Compound, Space group, Functional, Formation energy [eV/atom]
IrHfSb, "P-42m, tetragonal", PET-OMat-S (machine-learned potential), -0.68
NiCo3Ru, "Imm2, orthorhombic", PBEsol, 0.10